Computed values

[HSE] Pb4Te4SeS in P2/m: computed band gap = 0.00 eV
[optB86b-vdW] AlIn2P2As in P-3m1: formation energy = -0.13 eV/atom
[PET-OMat-S+D3(BJ) (machine-learned potential)] KCsS in F-43m: lowest optical phonon at the zone centre (negative if imaginary) = 93.25 cm⁻¹
[r²SCAN] CdGeAsSb in Cc, biaxially strained by +1% in the (100) plane (remark: without LO-TO splitting): highest zone-center phonon = 244 cm-1
[GGA-PBEsol] Ga4AlP4As in I-4m2: volume = 20.7 Å³/atom
[HSE] Zn2Ge in Fm-3m: elastic constant C44 = 33.72 GPa, Poisson's ratio (Hill average) = 0.328, longitudinal speed of sound in a polycrystal = 4.074 km/s, transverse speed of sound in a polycrystal = 2.062 km/s, elastic Debye temperature = 261.5 K
[vdW-DF3-opt1] SnTiZrS6 in P3m1: electron effective mass = 0.80 m_e
[PET-OMAD-S (machine-learned potential)] Pt3Au2 in P-3m1, +1% biaxial strain in the (11-20) plane (remark: without LO-TO splitting): highest zone-center phonon = 157 cm-1
[GGA-PBEsol] SnHf2Mg in P4/mmm: elastic constant C13 = 73.66 GPa, elastic constant C33 = 142.2 GPa, elastic constant C44 = 79.57 GPa, Drude plasma energy (mean over directions) = 4.999 eV, Drude plasma energy (in the basal plane) = 5.291 eV, Drude plasma energy (along c) = 4.356 eV
[r²SCAN] Cu3Sn in P63/mmc, +1.5% biaxial strain in the (11-20) plane (remark: doubtful): density of states within about 0.2 eV of the Fermi level = 0.278 states/eV per atom
[MS-PBEl] platinum(II) sulfide (PtS) in P42/mmc, biaxially strained by -4.5% in the (100) plane: computed band gap = 0.51 eV [experiment: unstrained PtS (P42/mmc): band gap 0.64 eV (thermal gap)]
[r²SCAN] BiIn2LiS2 in I-4m2: volume = 27.2 Å³/atom